Computed values

- dissociative ionization of gaseous SiF2ClBr into SiF2Br + Cl⁺ + 2 e⁻ by electron impact: r2SCAN-D4//ωB97X-D3(BJ) (remark: not checked against measurements) thermochemical threshold E_th(0 K) 17.77 eV